Computed values

α-cristobalite SiO2(101) with 4.9 single silanols per nm², reaction O-Ga(NMe2)2* + H → O-Ga(NMe2)(NMeCH2)* + H2 (hydrogen abstraction by a radical; following O-H* + Ga(NMe2)3 → O-Ga(NMe2)2* + HNMe2; the grafted Ga is bonded to one O and one OH of the surface), 1.63 nm² cell; r2SCAN+rVV10 (remark: not checked against measurements); adsorption energy before reaction (negative if bound): -0.07 eV; reaction energy (from the separated reactants to the separated products): -0.68 eV; reaction energy (from the separated reactants to the separated products, at the best site found): -0.79 eV; reaction energy (from the separated reactants to the adsorbed products, before desorption): -0.59 eV
(110)-oriented germanium in which every top surface atom carries one H atom, etch step (*Ge)(*GeH)GeI2 + HI(g) → (*Ge)GeI3 + *GeH2 (HI breaking the Ge-Ge chain bond; once the site has reacted with 1 HI), simulation cell of 1.36 nm²; rev-vdW-DF2//r2SCAN+rVV10 (remark: not checked against measurements); adsorption energy before reaction (negative if bound): -0.28 eV
(111)-oriented silicon in which every top surface atom carries one H atom, etch step (*Si)2SiI2 + I2(g) → (*Si)SiI3 + *SiI (I2 breaking the Si-Si back bond; once the site has reacted with 1 HI), simulation cell of 1.15 nm²; rev-vdW-DF2//r2SCAN+rVV10 (remark: not checked against measurements); adsorption energy before reaction (negative if bound): -0.64 eV
hydroxylated monoclinic HfO2(-111), with 2.3 terminal OH and 2.3 bridging OH per nm², reaction O-H* + HfCl4 → O-HfCl3* + HCl (first ligand exchange), 1.31 nm² cell; HSE06-D3(BJ)//r2SCAN+rVV10 (remark: not checked against measurements; other bonds change too); adsorption energy before reaction (negative if bound): -3.21 eV